ωB97X-D3(BJ) predicts that gaseous HfPh(OMe)3⁺ (doublet, rearranged, cation of: trimethoxo(phenyl)hafnium) has a Hirshfeld charge on the Hf atom of 0.80 e and a Hirshfeld spin population on the Hf atom of 0.01.
ωB97X-D3(BJ) gives gaseous Hf(NMe2)3(OMe)⁺ (doublet, cation of: tris(dimethylamido)(methoxo)hafnium) a Hirshfeld charge on the Hf atom of 0.79 e, a least positive Hirshfeld charge on one dimethylamido ligand of -0.04 e, a most positive Hirshfeld charge on one dimethylamido ligand of 0.40 e, a Hirshfeld charge on the methoxo ligand of -0.14 e, a Hirshfeld spin population on the Hf atom of -0.01 and a lowest Hirshfeld spin population on one dimethylamido ligand of 0.02.